First-principles data

| Crystal | Symmetry | Theory | Result |
|---|---|---|---|
| monoclinic yttrium bismuth sulfide (Y3BiS6) | C2/m, monoclinic | r2SCAN+rVV10 | ρ 4.26 g cm⁻³; decomposition energy ΔE_d (compound minus competing phases) 117 meV/atom; E_coh 5.22 eV/atom |
| Ba2Sr4Hf3O10S2 | I4/mmm | DFT (r2SCAN) | ρ 6.38 g cm⁻³; E_coh 6.42 eV/atom |
| monoclinic Pd7Al13 intermetallic | Pm, monoclinic | DFT (r2SCAN) | ρ 5.65 g cm⁻³; decomposition energy ΔE_d (compound minus competing phases) 13 meV/atom; E_coh 4.47 eV/atom; total density of states (TDOS) at E_F 0.19 per eV per atom |
| tetragonal cesium rubidium lithium telluride (Cs3RbLi3Te3) | P4/nmm, tetragonal | r2SCAN+rVV10 | ρ 3.72 g cm⁻³; decomposition energy ΔE_d (compound minus competing phases) 38 meV/atom; E_coh 2.66 eV/atom; total density of states (TDOS) at E_F 0.12 per eV per atom |